{"formula": "CuInTe2", "sg": "I-42d", "case": "cadmium incorporated on the indium sublattice (Cd_{In}), 1/8 substitution", "xc": "optB88-vdW", "remark": "doubtful: it includes the strain energy of another functional's geometry", "substitution energy [eV]": 0.12}
{"formula": "TaCo5", "sg": "Cmmm", "case": "(100) surface, 7.1 Å film", "xc": "LDA", "work function [eV]": 4.49}
{"formula": "Ag5Al6", "sg": "C2/m", "xc": "PBEsol", "bulk modulus [GPa]": 103}
{"formula": "CdZnO2", "sg": "P3m1", "case": "neutral cadmium monovacancy (V_{Cd}) (site 1 of 3), 36-atom host supercell", "xc": "r²SCANh", "computed widest gap near the Fermi level [eV]": 0.761, "computed gap between filled and empty levels [eV]": 0.000, "net spin moment of the cell [μB]": 2, "largest spin moment on one atom [μB]": 0.418}
{"formula": "FeCu4Se2S2", "sg": "Fmm2", "xc": "MACE-MPA-0 (machine-learned potential)", "shear modulus (Hill average) [GPa]": 30.40, "Young's modulus (Hill average) [GPa]": 77.98, "highest zone-centre vibration of the computed cell [cm⁻¹]": 303.9, "energy of mixing from FeCu4S4 and FeCu4Se4 in the I-42m structure [meV/atom]": 5.963, "Poisson's ratio (Hill average)": 0.283, "longitudinal speed of sound in a polycrystal [km/s]": 4.325}
{"formula": "Ni6CuAgAl4", "sg": "I4/mmm", "xc": "HSE06", "density of states within about 0.4 eV of the Fermi level [states/eV per atom]": 0.322, "shear modulus (Hill average) [GPa]": 63.25, "Young's modulus (Hill average) [GPa]": 167.3, "Poisson's ratio (Hill average)": 0.323, "longitudinal speed of sound in a polycrystal [km/s]": 5.766, "transverse speed of sound in a polycrystal [km/s]": 2.952}
{"formula": "Mg8Ga", "sg": "I4/mmm", "case": "(001) facet, 8.8 Å thick", "xc": "r2SCAN", "surface energy [J/m2]": 0.79}
{"formula": "Sr3Zn2Sn4", "sg": "C2/m", "case": "antimony incorporated on the tin sublattice (Sb_{Sn}) (3-fold site), 1/12 substitution", "xc": "BEEF-vdW", "density of states within about 0.4 eV of the Fermi level [states/eV per atom]": 0.299}
{"formula": "TaVRuAl", "sg": "F-43m", "xc": "v2-sregTM", "computed band gap [eV]": 0.00}
{"formula": "TiWRu3Co3", "sg": "P-4m2", "case": "magnesium incorporated on the titanium sublattice (Mg_{Ti}), 1/4 substitution", "xc": "PBEsol", "density of states within about 0.4 eV of the Fermi level [states/eV per atom]": 1.158}
{"formula": "PdTeI2", "sg": "P21/m", "xc": "r²SCAN+D3(BJ)", "volume [Å³/atom]": 30.8}
{"formula": "RhCo8", "sg": "I4/mmm", "xc": "SevenNet-0 (machine-learned potential)", "volume [Å³/atom]": 11.2}